Calculated properties

Task: estimate the RPBE + transition-state theory with r2SCAN vibrations result for the Al adatom on Al-terminated D022 Al3Ta(101) (ideal cut, lowest-energy termination) (remark: the same calculation in r2SCAN missed its lab check on pure metals' adatoms; this ideal face wouldn't be stable in equilibrium).
Answer: base-10 logarithm of the defect diffusion coefficient (cm²/s) across [010] at 300 °C -10.8

Q: What does RPBE + transition-state theory with r2SCAN vibrations give for the Si adatom on RhSi(101) (MnP-type, Rh/Si-terminated) (lowest-energy surface reconstruction found within the (1×1) cell) (remark: the same calculation in r2SCAN missed its lab check on pure metals' adatoms)?
A: The log₁₀(D$_∥$ / cm² s⁻¹) of the defect at 300 °C, parallel to [010] is -5.1, the common logarithm of the surface mass-transport product δD (cm³/s) for diffusion along [010] in stoichiometric material at 100 °C is -26.6, the common logarithm of the surface mass-transport product δD (cm³/s) for diffusion along [010] in stoichiometric material at 300 °C is -20.7 and the common logarithm of the surface mass-transport product δD (cm³/s) for diffusion along [010] in stoichiometric material at 400 °C is -19.0.

Task: estimate the PBEsol + transition-state theory with r2SCAN vibrations result for the point defect V$_\text{Al}$ in AlZr (Cmcm) (remark: the same calculation in r2SCAN missed its lab check on diffusion in compounds; a lower path may exist).
Answer: log10 of the defect diffusion coefficient along the b axis in cm²/s at 300 °C -40.1

Q: What does PBEsol + transition-state theory with r2SCAN vibrations give for the point defect Ru$_\text{i}$ in Al$_3$Ru$_2$ (I4/mmm) (remark: the same calculation in r2SCAN missed its lab check on diffusion in compounds; a lower path may exist; uses lower magnetic states in which it wasn't relaxed)?
A: The log10 D$_d$ ∥ c (defect diffusivity in cm²/s, T = 300 °C) is -5.1.

Q: What does PBEsol + transition-state theory with r2SCAN vibrations give for the Si vacancy on the Si-terminated C49-HfSi$_2$(021) surface (ideal bulk-truncated surface) (remark: the same calculation in r2SCAN missed its lab check on pure metals' adatoms; another, rearranged cut of this plane is lower; this ideal face wouldn't be stable in equilibrium)?
A: The base-10 logarithm of the defect diffusion coefficient (cm²/s) across [100] at 300 °C is -16.5, the common logarithm of the surface mass-transport product δD (cm³/s) across [100] in stoichiometric material at 100 °C is -41.3, the common logarithm of the surface mass-transport product δD (cm³/s) across [100] in stoichiometric material at 300 °C is -30.2 and the common logarithm of the surface mass-transport product δD (cm³/s) across [100] in stoichiometric material at 400 °C is -27.1.

Q: What does PBEsol + transition-state theory with r2SCAN vibrations give for the Al vacancy on Al/Cu-terminated θ-CuAl2(101) (lowest-energy surface reconstruction found within the (1×1) cell) (remark: the same calculation in r2SCAN missed its lab check on pure metals' adatoms; its lowest form is Al vacancy plus Al on Cu's site plus Cu on Al's site; this form of the face wouldn't be stable in equilibrium; the path runs obliquely to this direction)?
A: The log₁₀(D$_∥$ / cm² s⁻¹) of the defect at 300 °C, parallel to [-1-11] is -8.6.

Q: What does r2SCAN + transition-state theory with r2SCAN vibrations give for the Ir vacancy on Si-terminated MnP-type IrSi(011) (ideal cut, lowest-energy termination) (remark: this method missed its lab check on pure metals' adatoms; the perfect crystal would probably distort at 0 K; a lower path may exist; the crystal distorts easily, so it may depend on the cell)?
A: The log₁₀(D$_∥$ / cm² s⁻¹) of the defect at 300 °C, parallel to [100] is -18.7.

Task: estimate the r2SCAN + transition-state theory with r2SCAN vibrations result for the Al atom adsorbed on Al–Lu-terminated L12-Al$_3$Lu(111) (ideal bulk-truncated surface) (remark: this method missed its lab check on pure metals' adatoms; this ideal face wouldn't be stable in equilibrium).
Answer: log10 of the defect diffusivity in cm²/s at 300 °C -8.1

Q: What does RPBE + transition-state theory with r2SCAN vibrations give for Al–vacancy pair on the Hf sublattice in AlHf (Cmcm) (remark: the same calculation in r2SCAN missed its lab check on diffusion in compounds; its lowest form is Al vacancy plus 2 × Al on Hf's site; a lower path may exist)?
A: The log10 D$_d$ ∥ c (defect diffusivity in cm²/s, T = 300 °C) is -17.6.

Q: What does r2SCAN + transition-state theory with r2SCAN vibrations give for the point defect Si$_\text{i}$ in NbSi$_2$ (niobium disilicide) (P6$_2$22) (remark: this method missed its lab check on diffusion in compounds)?
A: The lg D of the defect itself, ⊥ c, 300 °C, D in cm² s⁻¹ is -6.9.

Q: What does r2SCAN + transition-state theory with r2SCAN vibrations give for the Al adatom on the Al termination of C2/m-CuAl(11-1) (most favorable surface distortion found within the unreconstructed surface's cell, bulk β = 125°) (remark: this method missed its lab check on pure metals' adatoms; another, rearranged cut of this plane is lower; this form of the face wouldn't be stable in equilibrium)?
A: The log₁₀(D$_∥$ / cm² s⁻¹) of the defect at 300 °C, parallel to [1-10] is -8.5.

Task: estimate the r2SCAN + transition-state theory with r2SCAN vibrations result for the point defect V$_\text{Si}$ in ScSi (scandium monosilicide) (Cmcm) (remark: this method missed its lab check on diffusion in compounds; a lower path may exist).
Answer: log₁₀ of the defect's own diffusivity parallel to a (cm²/s, not multiplied by defect concentration) at 300 °C -34.9

Task: estimate the RPBE + transition-state theory with r2SCAN vibrations result for the point defect Si$_\text{i}$ in Zr$_2$Si (dizirconium silicide) (I4/mcm) (remark: the same calculation in r2SCAN missed its lab check on diffusion in compounds; a lower path may exist).
Answer: lg D of the defect itself, ⊥ c, 300 °C, D in cm² s⁻¹ -13.8

Task: estimate the RPBE + transition-state theory with r2SCAN vibrations result for the zirconium adatom on the silicon/zirconium-terminated (001) face of C49-type ZrSi$_2$ (ideal bulk-truncated surface) (remark: the same calculation in r2SCAN missed its lab check on pure metals' adatoms; its lowest form is Zr on Si's site plus Si adatom; a lower path may exist; uses lower magnetic states in which it wasn't relaxed; this ideal face wouldn't be stable in equilibrium).
Answer: base-10 logarithm of the defect diffusion coefficient (cm²/s) across [100] at 300 °C -28.4, common logarithm of the surface mass-transport product δD (cm³/s) across [100] in stoichiometric material at 100 °C -75.0, common logarithm of the surface mass-transport product δD (cm³/s) across [100] in stoichiometric material at 300 °C -51.6 and common logarithm of the surface mass-transport product δD (cm³/s) across [100] in stoichiometric material at 400 °C -45.2

Task: estimate the r2SCAN + transition-state theory with r2SCAN vibrations result for the point defect V$_\text{Sc}$ in Al$_2$Sc (Fd-3m) (remark: this method missed its lab check on diffusion in compounds).
Answer: log10 of the defect diffusion coefficient in cm²/s at 300 °C -10.5

Task: estimate the PBEsol + transition-state theory with r2SCAN vibrations result for the Si adatom on HfSi(110) (FeB-type, Hf/Si-terminated) (ideal bulk-truncated surface) (remark: the same calculation in r2SCAN missed its lab check on pure metals' adatoms; another, rearranged cut of this plane is lower; this ideal face wouldn't be stable in equilibrium).
Answer: base-10 logarithm of the defect diffusion coefficient (cm²/s) across [001] at 300 °C -14.4